Calculated properties

Calculations on F_O in a-InGaZnO4 (charge +1, as a fluoride ion, with F bonded to Ga at 1.90 Å, Zn at 2.21 Å, In at 2.53 Å) with r2SCAN (remark: a learned potential made the glass) yield an ω_max of the defect (harmonic, host fixed) of 404 1/cm and a q_Bader of that F of -0.79 e.